Within GGA-PBEsol, polar o-Hf0.5Zr0.5O2 co-doped on the cation sublattice with Y (6.25%) and W (3.12%) (stress-free, one Zr15Hf14Y2WO64 SQS, homogeneous ferroelectric reversal along the tetragonal-mediated path) (remark: not checked against measurements) is found to have a transition-state energy for polarization switching, relative to the initial polar state of 45.7 meV per formula unit, an energy offset of the reversed-polarization state from the starting state, without dopant migration of -5.2 meV per formula unit and a ferroelectric polarization P_s along c, half of the total reversal 2P_s of 53.2 μC/cm2. Within LDA, polar o-HfO2 co-doped on the cation sublattice with Al (6.25%) and Ta (6.25%) (ε = 0% (biaxial), (001) film, Hf28Al2Ta2O64 SQS supercell, uniform P reversal, spacer and polar layers trading places) (remark: not checked against measurements) is found to have a transition-state energy for polarization switching, relative to the initial polar state of 56.0 meV per formula unit, an energy offset of the reversed-polarization state from the starting state, without dopant migration of 8.7 meV per formula unit and a ferroelectric polarization P_s along c, half of the total reversal 2P_s of 52.7 μC/cm2. Within GGA-PBEsol, polar orthorhombic (Pca21) Hf0.75Zr0.25O2 with Ca on 6.25% of the cation sites and compensating vacancies on 3.12% of the O sites (stress-free, one quasi-random Hf23Zr7Ca2O62 cell, lowest unconstrained path found for polarization reversal in 32 formula units) (remark: not checked against measurements) is found to have a transition-state energy for polarization switching, relative to the initial polar state of 27.9 meV per formula unit. polar orthorhombic (Pca21) HfO2 with Sc on 6.25% of the cation sites and compensating vacancies on 1.56% of the O sites ((001) film at -1% biaxial strain, one quasi-random Hf30Sc2O63 cell, uniform polarization reversal with the polar and spacer layers swapping roles) was studied in GGA-PBEsol (remark: not checked against measurements), where its transition-state energy for polarization switching, relative to the initial polar state equals 67.1 meV per formula unit, its energy offset of the reversed-polarization state from the starting state, without dopant migration equals 15.3 meV per formula unit and its ferroelectric polarization P_s along c, half of the total reversal 2P_s equals 53.3 μC/cm2. Sc-doped polar orthorhombic HfO2 (Pca2₁) with Sc on 12.5% of cation sites and charge-compensating vacancies on 3.12% of O sites (ε = +2% (biaxial), (001) film, Hf28Sc4O62 SQS supercell, uniform P reversal, spacer and polar layers trading places) was studied in GGA-PBEsol (remark: not checked against measurements), where its transition-state energy for polarization switching, relative to the initial polar state equals 28.3 meV per formula unit, its energy offset of the reversed-polarization state from the starting state, without dopant migration equals 24.2 meV per formula unit and its ferroelectric polarization P_s along c, half of the total reversal 2P_s equals 44.3 μC/cm2. polar orthorhombic (Pca21) HfO2 with Y on 6.25% of the cation sites, Gd on 6.25% of the cation sites and compensating vacancies on 3.12% of the O sites (stress-free, one quasi-random Hf28Y2Gd2O62 cell, uniform polarization reversal with the polar and spacer layers swapping roles) was studied in r²SCAN (remark: not checked against measurements), where its transition-state energy for polarization switching, relative to the initial polar state equals 47.8 meV per formula unit, its energy offset of the reversed-polarization state from the starting state, without dopant migration equals 38.6 meV per formula unit and its ferroelectric polarization P_s along c, half of the total reversal 2P_s equals 41.3 μC/cm2. Within LDA, anion-doped polar o-Hf0.5Zr0.5O2 with 1.56% of the anion sites occupied by C and 1.56% of the O sites vacant as charge compensation (σ = 0, Hf16Zr16CO62 SQS (one configuration), homogeneous P reversal through Pbcm, O anions traversing the metal planes) (remark: not checked against measurements) is found to have a transition-state energy for polarization switching, relative to the initial polar state of 171.7 meV per formula unit, an energy offset of the reversed-polarization state from the starting state, without dopant migration of -3.3 meV per formula unit and a ferroelectric polarization P_s along c, half of the total reversal 2P_s of 74.0 μC/cm2. polar orthorhombic (Pca21) ZrO2 with Ce on 12.5% of the cation sites ((111) film at -2% biaxial strain, one quasi-random Zr28Ce4O64 cell, uniform polarization reversal with oxygen crossing the cation planes, through Pbcm) was studied in HSE06 on r²SCAN+rVV10 geometries (remark: not checked against measurements), where its transition-state energy for polarization switching, relative to the initial polar state equals 151.8 meV per formula unit.